{"formula": "lanthanum iron cobalt boride (LaFeCoB2)", "sg": "I-4m2, #119", "xc": "r2SCAN", "⟨V_Bader⟩(La) [Å³]": 20.7, "⟨V_Bader⟩(Fe) [Å³]": 11.4, "⟨V_Bader⟩(Co) [Å³]": 11.6, "⟨V_Bader⟩(B) [Å³]": 11.6}
{"formula": "intermetallic Sc5HfAl4", "sg": "P4/mmm, #123", "xc": "r2SCAN", "product of resistivity and electron mean free path along the least favourable axis [×10⁻¹⁶ Ω m²]": 59.3}